Simulation summary

r2SCAN+rVV10 gives Rb2CdGaSb2 in Ibam, #72 a ⟨V_Bader⟩(Rb) of 31.2 Å^3, a ⟨V_Bader⟩(Cd) of 24.2 Å^3, a ⟨V_Bader⟩(Ga) of 21.6 Å^3 and a ⟨V_Bader⟩(Sb) of 46.3 Å^3.
r2SCAN+rVV10 shifted to the HSE06 gap gives C5H6BrNO4S in P21/c, #14 a refractive index at 589 nm for light polarized at 30° to a of 1.65, an index of refraction for b-polarized light (589 nm) of 1.67 and a refractive index at 55° from [001] at a wavelength of 589 nm of 1.91.
r2SCAN predicts that Tl2RuCl2F4 in P-1 has an electron occupation of the 6s subshell per thallium atom of 1.9, a mean energy of the filled thallium 6s states measured from the valence band edge of -3.41 eV, an electron occupation of the 6p subshell per thallium atom of 0.4, a mean energy of the filled thallium 6p states measured from the valence band edge of -3.75 eV, an electron occupation of the 4d subshell per ruthenium atom of 5.8 and a mean energy of the filled ruthenium 4d states measured from the valence band edge of -3.83 eV.
r2SCAN predicts that Na3In3SnS8 in R-3m, #166 has a pressure derivative of the band gap of -21.6 meV/GPa, a computed V(dE_g/dV) of 0.93 eV, a computed slope of the minimum direct gap vs. ln(V/V0) of 0.71 eV and a K of 42.9 GPa.